Computed values

| Compound | Symmetry | System | observed | Functional | Remark | Result |
|---|---|---|---|---|---|---|
| MgZnCdSe3 | P1 | - | - | PBEsol | - | density ρ 4.780 g cm⁻³; average nearest-neighbour interatomic distance 2.494 Å; lattice parameter a 7.183 Å; unit-cell edge length b 7.195 Å; unit-cell parameter c 7.210 Å; mean bond length between the Se site and its 4 nearest neighbours 2.549 Å |
| monocalcium aluminate (CaAl2O4) | Cmcm | - | CaAl2O4 (monoclinic, P21/c): density = 2.98 g/cm³ (298 K) | r2SCAN | - | density ρ 3.950 g cm⁻³; average nearest-neighbour interatomic distance 1.946 Å; lattice parameter a 2.909 Å; unit-cell edge length b 9.504 Å; unit-cell parameter c 9.613 Å; mean bond length between the Al site and its 6 nearest neighbours 1.955 Å |
| MoNb3C2N2 | P4/mmm | - | - | r2SCAN | - | density ρ 8.218 g cm⁻³; average nearest-neighbour interatomic distance 2.202 Å; lattice parameter a 4.403 Å; unit-cell parameter c 4.446 Å; mean bond length between the Mo site and its 6 nearest neighbours 2.209 Å |
| PdAuSn | F-43m | - | - | r2SCAN | - | density ρ 11.20 g cm⁻³; average nearest-neighbour interatomic distance 2.729 Å; lattice parameter a 6.302 Å; mean bond length between the Pd site and its 4 nearest neighbours 2.729 Å |
| FeGaSi | F-43m | - | - | r2SCAN | doubtful: a missing or small moment may come from starting with too little spin, or none | density ρ 6.165 g cm⁻³; average nearest-neighbour interatomic distance 2.378 Å; lattice parameter a 5.491 Å; mean bond length between the Si site and its 4 nearest neighbours 2.378 Å |
| MgLa2TlN | P4/mmm | - | - | PBEsol | - | density ρ 7.448 g cm⁻³; average nearest-neighbour interatomic distance 2.593 Å; lattice parameter a 5.086 Å; unit-cell parameter c 4.487 Å; mean bond length between the Tl site and its 12 nearest neighbours 3.459 Å |
| YNi3Zn2 | Cmmm | - | - | r2SCAN | - | density ρ 7.641 g cm⁻³; average nearest-neighbour interatomic distance 2.518 Å; lattice parameter a 5.041 Å; unit-cell edge length b 8.493 Å; unit-cell parameter c 4.018 Å; mean bond length between the Zn site and its 8 nearest neighbours 2.491 Å |
| GaAlBN3 | Imm2 | - | - | r2SCAN | - | density ρ 4.552 g cm⁻³; average nearest-neighbour interatomic distance 1.773 Å; lattice parameter a 2.910 Å; unit-cell edge length b 2.920 Å; unit-cell parameter c 12.84 Å; mean bond length between the N site and its 4 nearest neighbours 1.813 Å |
| NaBSiS4 | I-4 | - | - | r2SCAN | - | density ρ 2.244 g cm⁻³; average nearest-neighbour interatomic distance 2.079 Å; lattice parameter a 5.897 Å; unit-cell parameter c 8.093 Å; mean bond length between the Na site and its 4 nearest neighbours 2.676 Å |
| ordered Sn0.5Si0.5Se2 | I-4 | - | - | r2SCAN | - | density ρ 4.335 g cm⁻³; average nearest-neighbour interatomic distance 2.325 Å; lattice parameter a 6.035 Å; unit-cell parameter c 9.731 Å; mean bond length between the Si site and its 4 nearest neighbours 2.277 Å |
| Sc3LiAl2 | P4/mmm | - | - | r2SCAN | - | density ρ 2.714 g cm⁻³; average nearest-neighbour interatomic distance 2.930 Å; lattice parameter a 3.333 Å; unit-cell parameter c 10.78 Å; mean bond length between the Li site and its 8 nearest neighbours 3.061 Å |
| Ir7Zn | Fm-3m | - | - | r2SCAN | - | density ρ 20.75 g cm⁻³; average nearest-neighbour interatomic distance 2.712 Å; lattice parameter a 7.672 Å; mean bond length between the Zn site and its 12 nearest neighbours 2.712 Å |
| RbAlTe2 | C2/c | - | - | r2SCAN | - | density ρ 3.874 g cm⁻³; average nearest-neighbour interatomic distance 2.915 Å; lattice parameter a 8.508 Å; unit-cell edge length b 12.64 Å; unit-cell parameter c 6.575 Å; angle between the a and c axes of the conventional cell 116.9 ° |
| SrCaMgAsBi | Cmc21 | - | - | r2SCAN | - | density ρ 4.754 g cm⁻³; average nearest-neighbour interatomic distance 2.879 Å; lattice parameter a 4.535 Å; unit-cell edge length b 17.21 Å; unit-cell parameter c 7.802 Å; mean bond length between the Bi site and its 8 nearest neighbours 3.251 Å |
| YPt5Te | P4/mmm | - | - | r2SCAN | - | density ρ 15.36 g cm⁻³; average nearest-neighbour interatomic distance 2.765 Å; lattice parameter a 4.071 Å; mean distance between the Pt site and its first-shell neighbors 2.870 Å |
| tellurium disulfide (TeS2) | R-3m | - | - | HSE06+D3 | - | density ρ 4.202 g cm⁻³; average nearest-neighbour interatomic distance 2.653 Å; lattice parameter a 3.770 Å; unit-cell parameter c 18.46 Å; minimum Te–neighbor distance d_min 2.653 Å |
| LuScB2O6 | R-3 | - | - | r2SCAN | - | density ρ 5.276 g cm⁻³; average nearest-neighbour interatomic distance 1.538 Å; lattice parameter a 4.838 Å; unit-cell parameter c 15.72 Å; mean bond length between the Sc site and its 6 nearest neighbours 2.121 Å |
| NiGe | Pmmn | - | - | r2SCAN | - | density ρ 8.426 g cm⁻³; average nearest-neighbour interatomic distance 2.452 Å; lattice parameter a 2.810 Å; unit-cell edge length b 4.562 Å; unit-cell parameter c 4.039 Å; mean bond length between the Ge site and its 12 nearest neighbours 2.659 Å |
| PbHgTe2 | Pmn21 | external pressure of 1 GPa | - | r2SCAN | - | density ρ 8.372 g cm⁻³; average nearest-neighbour interatomic distance 2.917 Å; mean bond length between the Pb site and its 4 nearest neighbours 3.173 Å |
| MgCdGe2As4 | I-4 | - | - | r2SCAN | - | density ρ 4.841 g cm⁻³; average nearest-neighbour interatomic distance 2.488 Å; lattice parameter a 5.970 Å; unit-cell parameter c 11.20 Å; mean bond length between the Mg site and its 4 nearest neighbours 2.610 Å |
| OsIn3 | P42/mnm | - | - | r2SCAN | - | density ρ 9.761 g cm⁻³; average nearest-neighbour interatomic distance 2.674 Å; lattice parameter a 7.033 Å; unit-cell parameter c 7.356 Å; mean bond length between the Os site and its 9 nearest neighbours 2.779 Å |
| As2TlO4F | C2/m | - | - | PBEsol | - | density ρ 7.068 g cm⁻³; average nearest-neighbour interatomic distance 2.064 Å; lattice parameter a 10.32 Å; unit-cell edge length b 3.465 Å; unit-cell parameter c 6.157 Å; angle between the a and c axes of the conventional cell 111.1 ° |
| In3B2NP4 | R3m | - | - | r2SCAN | - | density ρ 4.720 g cm⁻³; average nearest-neighbour interatomic distance 2.106 Å; lattice parameter a 3.636 Å; unit-cell parameter c 46.46 Å; mean distance between the In site and its first-shell neighbors 2.325 Å |
| ordered Cd0.5Hg0.5S | I-42d | - | - | r2SCAN | - | density ρ 6.091 g cm⁻³; average nearest-neighbour interatomic distance 2.550 Å; lattice parameter a 5.897 Å; unit-cell parameter c 11.82 Å; mean bond length between the S site and its 4 nearest neighbours 2.556 Å |
| MgZnSi2Sb4 | I-4 | - | - | PBEsol | - | density ρ 4.614 g cm⁻³; average nearest-neighbour interatomic distance 2.614 Å; lattice parameter a 6.180 Å; unit-cell parameter c 11.93 Å; mean bond length between the Zn site and its 4 nearest neighbours 2.646 Å |
| periclase (magnesium oxide) | - | +1.6% axial strain in the [110] direction | unstrained MgO (Fm-3m): density = 3.58 g/cm³ (Irtran 5) | r2SCAN | - | density ρ 3.564 g cm⁻³; average nearest-neighbour interatomic distance 2.092 Å; minimum first-shell coordination distance d_min of O 2.092 Å; maximum first-shell bond length around oxygen 2.118 Å; mean transverse normal strain -0.265 % |
| InAl3P2As2 | Cm | - | - | PBEsol | - | density ρ 3.715 g cm⁻³; average nearest-neighbour interatomic distance 2.407 Å; lattice parameter a 13.28 Å; unit-cell edge length b 4.010 Å; unit-cell parameter c 6.947 Å; angle between the a and c axes of the conventional cell 100.0 ° |
| BeAg2PbSe4 | I-4 | - | - | r2SCAN | - | density ρ 6.144 g cm⁻³; average nearest-neighbour interatomic distance 2.397 Å; lattice parameter a 6.000 Å; unit-cell parameter c 11.23 Å; mean bond length between the Pb site and its 4 nearest neighbours 2.687 Å |
| IrPdO2 | R-3m | - | - | r2SCAN | - | density ρ 10.90 g cm⁻³; average nearest-neighbour interatomic distance 2.022 Å; lattice parameter a 3.133 Å; unit-cell parameter c 17.78 Å |
| RbZnP | P4/nmm | - | - | r2SCAN | - | density ρ 4.136 g cm⁻³; average nearest-neighbour interatomic distance 2.788 Å; lattice parameter a 4.233 Å; unit-cell parameter c 8.148 Å; mean bond length between the Rb site and its 13 nearest neighbours 3.616 Å |
| TlAlPAs | R3m | - | - | r2SCAN | - | density ρ 5.596 g cm⁻³; average nearest-neighbour interatomic distance 2.444 Å; lattice parameter a 4.141 Å; unit-cell parameter c 20.22 Å; mean bond length between the Tl site and its 4 nearest neighbours 2.605 Å |
| Zn2ZrO4 | Fd-3m | - | - | r2SCAN | - | density ρ 5.795 g cm⁻³; average nearest-neighbour interatomic distance 2.019 Å; lattice parameter a 8.687 Å; mean bond length between the Zr site and its 4 nearest neighbours 1.980 Å |